Compound  Space group  Case  observed  Theory  Remark  Result
chalcopyrite AgFeSe2  I-42d  temperature: 300  AgFeSe2 (phase not stated): thermal conductivity 0.03 W/(cm K)  Boltzmann equation in the hybrid HSE06  without scattering by spins  Tr(κ<sub>ph</sub>)/3 at room temperature at the HSE06 level 1.22 W/m-K; lowest directional lattice thermal conductivity at room temperature from the Boltzmann transport equation with HSE06 1.14 W/m-K; HSE06 Boltzmann-transport lattice thermal conductivity anisotropy (highest/lowest direction) at room temperature 1.09
Cs<sub>3</sub>RbHf<sub>2</sub>O<sub>6</sub>  Ama2  temperature: 300  -  Boltzmann equation in the hybrid HSE06  -  Tr(κ<sub>ph</sub>)/3 at room temperature at the HSE06 level 0.88 W/m-K; lowest directional lattice thermal conductivity at room temperature from the Boltzmann transport equation with HSE06 0.50 W/m-K; HSE06 Boltzmann-transport lattice thermal conductivity anisotropy (highest/lowest direction) at room temperature 3.03; mean frequency-normalised phonon linewidth at room temperature from HSE06 Boltzmann transport 5.80 %; coherence fraction κ<sub>C</sub>/κ<sub>L</sub> at room temperature (HSE06, BTE) 37.00 %
CoSc(BO<sub>3</sub>)<sub>2</sub>  R-3  temperature: 300  -  Boltzmann equation in the hybrid HSE06  -  Tr(κ<sub>ph</sub>)/3 at room temperature at the HSE06 level 26.8 W/m-K; lowest directional lattice thermal conductivity at room temperature from the Boltzmann transport equation with HSE06 20.91 W/m-K; HSE06 Boltzmann-transport lattice thermal conductivity anisotropy (highest/lowest direction) at room temperature 1.42; mean frequency-normalised phonon linewidth at room temperature from HSE06 Boltzmann transport 0.76 %; coherence fraction κ<sub>C</sub>/κ<sub>L</sub> at room temperature (HSE06, BTE) 1.06 %
zircon-type scandium phosphate  -  temperature: 300  -  Boltzmann equation in the hybrid HSE06  -  Tr(κ<sub>ph</sub>)/3 at room temperature at the HSE06 level 15.2 W/m-K; lowest directional lattice thermal conductivity at room temperature from the Boltzmann transport equation with HSE06 12.85 W/m-K; HSE06 Boltzmann-transport lattice thermal conductivity anisotropy (highest/lowest direction) at room temperature 1.54; mean frequency-normalised phonon linewidth at room temperature from HSE06 Boltzmann transport 1.12 %; coherence fraction κ<sub>C</sub>/κ<sub>L</sub> at room temperature (HSE06, BTE) 4.06 %